Simulation summary

## rutile TiO₂ with 3 substitutional B_Ti and 1 interstitial B in 16 formula units, most stable ordering identified (P1), optimized at zero stress, undistorted rutile axes labeled so that a ≤ b
LDA results
remark: not checked against measurements; the rutile cell can't hold a distortion that may lower it; the cell is polar, so this may be a frozen ferroelectric's response; undoped rutile TiO2 comes out much too soft; includes local shifts around the defects
formal-charge ionic polarization: 39.7 μC/cm²

## perovskite BaTiO3 with 1 Sc for Ti and 1 Nb for Ti in 8 formula units, lowest arrangement found, stress-free, space group Cm, pseudocubic axes a ≤ b ≤ c
PBEsol results
remark: not checked against measurements; the cell is polar, so this may be a frozen ferroelectric's response; includes local shifts around the defects
formal-charge ionic polarization: 19.2 μC/cm²